Calculations on a (100)-oriented surface of MgAg₂GeTe₄ in I4̄2m, tetragonal (15.8 Å film) with WC (remark: doubtful: it includes the strain energy of another functional's geometry) yield a surface formation energy of 0.5 J/m2. Calculations on a (100)-oriented surface of SrInP in Pnma, orthorhombic (3.7 Å film) with PBEsol yield a surface formation energy of 0.6 J/m2. With PBEsol, we obtain for a (101̄0)-oriented surface of PdAuIn₂ in P3̄m1, trigonal (7.3 Å film) a surface formation energy of 0.8 J/m2. Calculations on a (100)-oriented surface of HfCoSi in P4/nmm, tetragonal (5.5 Å film) with HSE06 (remark: doubtful: it includes the strain energy of another functional's geometry) yield a surface formation energy of 2.8 J/m2. Calculations on the (10-10) surface of Fr3OI in P63/mmc (21.1 Å film) with LDA (VWN) (remark: doubtful: it includes the strain energy of another functional's geometry) yield a surface formation energy of 0.1 J/m2. Calculations on a (100)-oriented surface of IrRh₃ in I4/mmm, tetragonal (9.5 Å film) with PBEsol yield a surface formation energy of 3.0 J/m2. Calculations on a (001)-oriented surface of Hg₃ZrSe₂Br₆ in P2₁/c, monoclinic (6.8 Å film) with HSE06 yield a surface formation energy of 0.2 J/m2. With HSE06, we obtain for a (100)-oriented surface of TiMo₆ in Fmmm, orthorhombic (4.7 Å film) (remark: doubtful: it includes the strain energy of another functional's geometry) a surface formation energy of 3.3 J/m2. With r2SCAN, we obtain for a (100)-oriented surface of Y₃Cu₂ in Cmmm, orthorhombic (4.4 Å film) a surface formation energy of 1.2 J/m2. Calculations on a (112̄0)-oriented surface of Zr₂ZnN in R3̄m, rhombohedral (6.5 Å film) with r2SCAN+SOC (remark: doubtful: it includes the strain energy of another functional's geometry) yield a surface formation energy of 1.9 J/m2. Calculations on the (110) surface of Ag2SiAs2 in I-42d (9.6 Å film) with MACE-MPA-0 (machine-learned potential) yield a surface formation energy of 0.4 J/m2. Calculations on a (112̄0)-oriented surface of In₂Al₂PAs₃ in P3m1, trigonal (4.1 Å film) with PET-OMAD-S (machine-learned potential) yield a surface formation energy of 0.5 J/m2.